Simulation summary

## melt-quenched amorphous InGaZnO4 (quench rate 3 K/ps), O atom (bonded to 3 Ga at 1.86 to 2.05 Å), defect-free, quenched sample 5
r2SCAN with semicore states results
remark: such values missed their lab check; a learned potential made the glass
quadrupole coupling C_Q of ¹⁷O: 3.42 MHz